1. OH/NH-terminated β-Si3N4(0001) with 6.0 OH nm⁻² and 6.0 NH nm⁻², surface N atom (bonded to 2 H and 2 Si; donating 2 H bonds to O; 1.3 Å below the adsorbate-free surface's top heavy atom) beside intact adsorbed WF6, adsorbed at a surface density of 0.67 × 10¹⁴ per cm²: r²SCAN ΔSCF on r²SCAN+rVV10 geometries (remark: its lab check passed, but had no case like this; the surface is metastable, as it has a lower form; a bond of the surface opens) core-level N 1s binding energy (from the vacuum level of the adsorbate-free surface, calibrated to one measured line) 405.68 eV, core-level N 1s binding-energy shift (relative to the substrate's own line) 2.85 eV, initial-state part of the N 1s shift (relative to the substrate's own line) 2.17 eV, final-state (screening) part of the N 1s shift (relative to the substrate's own line) 0.68 eV
2. surface-hydroxylated (0001) α-Al2O3 (areal density of bridging OH = 15.3 nm⁻²), N atom (in C4H12N2Sb; bonded to 2 C and Sb; accepting an H bond from O; one of 2 alike) of the adsorbed product of the step O-H* + Sb(NMe2)3 → O-Sb(NMe2)2* + HNMe2, adsorbed at a surface density of 0.73 × 10¹⁴ per cm²: r²SCAN ΔSCF on r²SCAN+rVV10 geometries (remark: its lab check passed, but had no case like this; the product may have lower forms; less sure, as electrons probably drifted into a level that the hole pulls down) core-level N 1s binding energy (from the vacuum level of the adsorbate-free surface, calibrated to one measured line) 402.55 eV
3. bare AlN(10-10) surface, N atom (in C4H12N2Sn; bonded to 2 C and Sn, and to Al of the surface) of reacted Sn(NMe2)4 (split into C4H12N2Sn (on Al and N), C2H6N (on Al and N) and C2H6N (on Al)), adsorbed at a surface density of 0.59 × 10¹⁴ per cm²: HSE06 ΔSCF on r²SCAN+rVV10 geometries (remark: its lab check passed, but had no case like this; other products may be lower) core-level N 1s binding energy (from the vacuum level of the adsorbate-free surface, calibrated to one measured line) 402.81 eV, core-level N 1s binding-energy shift (relative to the substrate's own line) 1.69 eV
4. hydroxylated monoclinic HfO2(001), with 7.6 bridging OH per nm², N atom (in C11H24N3Zr; bonded to H, 2 C and Zr; donating an H bond to O) of reacted ZrCp(NMe2)3 (turned into C11H24N3Zr (with H from the slab, on Hf and O)), coverage 0.95 per nm²: PBEsol ΔSCF on r²SCAN+rVV10 geometries (remark: its lab check passed, but had no case like this; other products may be lower) core-level N 1s binding energy (from the vacuum level of the adsorbate-free surface, calibrated to one measured line) 405.14 eV
5. bare Al(111), N atom (bonded to 2 C and Si, and to Al of the surface) of intact adsorbed SiMe2(NMe2)2, coverage 0.91 per nm²: PBEsol ΔSCF on r²SCAN+rVV10 geometries (remark: its lab check passed, but had no case like this; the hole is probably overscreened in this small cell) core-level N 1s binding energy (from the Fermi level, calibrated to one measured line) 400.12 eV